Computed values

a-InGaZnO4 at a low density of 5.53 g/cm³, In atom (bonded to 4 O; 2.87 Å from the defect) at interstitial H (charge -1; as H on metal; nearest metals Zn at 1.7 Å, In at 1.9 Å, Zn at 2.9 Å, In at 2.9 Å and In at 3.4 Å) by r2SCAN (remark: such values missed their lab check, which had only other elements; a learned potential made the glass; usually not the lowest form at this charge) -> ¹¹⁵In NMR quadrupolar coupling parameter C_Q -151 MHz, quadrupole asymmetry parameter η 0.55